First-principles data

Compound & Space group & Case & Method & Average nearest-neighbor distance [angstrom] & Distance between the outermost atomic planes [angstrom] & Mean layer spacing [angstrom] \\
\hline
WMoSSe₃ & Pm, no. 6 & two-dimensional (2D) nanosheet, 2 ML & r2SCAN+D3(BJ) & 2.466 & 9.854 & 6.483 \\